The point defect $\mathrm{As_{Si}}$ in Hf2 Pd1 Si2 [Immm] (site fraction 1/16) was studied in DFT (PBEsol), where its substitution energy equals 0.28 eV.